Calculated properties

## polar orthorhombic (Pca21) Hf0.25Zr0.75O2 with Sc on 12.5% of the cation sites and compensating vacancies on 3.12% of the O sites, stress-free, one quasi-random Zr21Hf7Sc4O62 cell, lowest unconstrained path found for polarization reversal in 32 formula units
DFT-LDA results
remark: not checked against measurements; its saddle is one of uniform reversal
ferroelectric switching barrier: 9.2 meV per formula unit

## wurtzite GaN with Mg on 8.33% of the cation sites and Ti on 8.33% of the cation sites, (0001) film at -2% biaxial strain, one quasi-random Ga40Mg4Ti4N48 cell, lowest unconstrained path found for polarization reversal in 48 formula units
r2SCAN meta-GGA results
remark: not checked against measurements
ferroelectric switching barrier: 107.9 meV per formula unit

## beryllium-doped wurtzite ZnO (8.33% of cation sites), (0001) film with εxx = εyy = -1% in the film plane, one Zn44Be4O48 SQS supercell, all dipoles reversed together via the layered hexagonal structure
r2SCAN meta-GGA results
remark: not checked against measurements
ferroelectric switching barrier: 281.7 meV per formula unit
end-point energy difference of the switching path (final minus initial) at fixed dopant arrangement: 0.0 meV per formula unit
ferroelectric polarization Ps along c, half of the total reversal 2P_s: 91.5 μC/cm²

## wurtzite ZnO with Be on 25% of the cation sites, (0001) film at -1% biaxial strain, one quasi-random Zn36Be12O48 cell, uniform polarization reversal through the layered hexagonal structure
DFT-LDA results
remark: not checked against measurements
ferroelectric switching barrier: 288.6 meV per formula unit
end-point energy difference of the switching path (final minus initial) at fixed dopant arrangement: -3.0 meV per formula unit
ferroelectric polarization Ps along c, half of the total reversal 2P_s: 99.6 μC/cm²

## wurtzite-structure AlN containing 8.33 at.% strontium and 8.33 at.% titanium relative to total cations, no applied stress, one quasirandom Al40Sr4Ti4N48 supercell, single-domain homogeneous reversal by way of the h-BN-type structure
HSE06 on r2SCAN+rVV10 geometries results
remark: not checked against measurements
ferroelectric switching barrier: 259.5 meV per formula unit

## calcium-doped wurtzite ZnO (41.7% of cation sites), no applied stress, one quasirandom Zn28Ca20O48 supercell, single-domain homogeneous reversal by way of the h-BN-type structure
r2SCAN meta-GGA results
remark: not checked against measurements
ferroelectric switching barrier: 33.3 meV per formula unit
end-point energy difference of the switching path (final minus initial) at fixed dopant arrangement: -6.6 meV per formula unit
ferroelectric polarization Ps along c, half of the total reversal 2P_s: 55.9 μC/cm²

## Pca2_1 HfO2:Ca with 3.12% Ca on the cation sublattice and 1.56% compensating plus 3.12% uncompensated V_O on the O sublattice, fully relaxed, one Hf31CaO61 SQS, uniform switching through the tetragonal P4_2/nmc structure
HSE06 on r2SCAN+rVV10 geometries results
remark: not checked against measurements; probably an upper bound
ferroelectric switching barrier: 60.6 meV per formula unit

## Ba-doped polar orthorhombic Hf0.5Zr0.5O2 (Pca2₁) with Ba on 3.12% of cation sites and charge-compensating vacancies on 1.56% of O sites, (001)-oriented film at +1% epitaxial strain, biaxial, one Zr16Hf15BaO63 special quasirandom structure, uniform switching in which polar layers become spacers and vice versa
DFT-LDA results
remark: not checked against measurements
ferroelectric switching barrier: 42.1 meV per formula unit
end-point energy difference of the switching path (final minus initial) at fixed dopant arrangement: 24.9 meV per formula unit
ferroelectric polarization Ps along c, half of the total reversal 2P_s: 49.0 μC/cm²

## Ba,Ta-codoped polar orthorhombic ZrO2 (Pca2₁) with 3.12% Ba and 6.25% Ta on the cation sites, no applied stress, one quasirandom Zr29Ta2BaO64 supercell, lowest-energy route found for polarity inversion of 32 f.u., path unconstrained
GGA-PBEsol results
remark: not checked against measurements
ferroelectric switching barrier: 32.3 meV per formula unit

## Ga-doped polar orthorhombic ZrO2 (Pca2₁) with Ga on 6.25% of cation sites and charge-compensating vacancies on 1.56% of O sites, (001) film, +2% biaxial strain, one Zr30Ga2O63 SQS, lowest-barrier unconstrained switching path found, 32 f.u.
HSE06 on r2SCAN+rVV10 geometries results
remark: not checked against measurements
ferroelectric switching barrier: 51.4 meV per formula unit

## wurtzite-structure AlN containing 8.33 at.% lithium and 16.7 at.% silicon relative to total cations, no applied stress, one quasirandom Al36Si8Li4N48 supercell, lowest-energy route found for polarity inversion of 48 f.u., path unconstrained
GGA-PBEsol results
remark: not checked against measurements
ferroelectric switching barrier: 89.0 meV per formula unit